{"compound": "hexagonal tungsten carbide", "space_group": "P-6m2, No. 187", "system": "WC structure, (10-10) biaxial tension, equal in-plane strains, zero out-of-plane normal stress", "method": "r2SCAN", "remark": "past the first instability in r2SCAN", "bond distance r_W–C (bond with the largest elongation, ε_biaxial = 12%) [angstrom]": 2.419, "bond distance r_W–C (bond with the largest elongation, ε_biaxial = 14%) [angstrom]": 2.462, "bond distance r_W–C (bond with the largest elongation, ε_biaxial = 16%) [angstrom]": 2.511, "bond distance r_W–C (bond with the largest elongation, ε_biaxial = 17%) [angstrom]": 2.535, "bond distance r_W–C (bond with the largest elongation, ε_biaxial = 18%) [angstrom]": 2.566}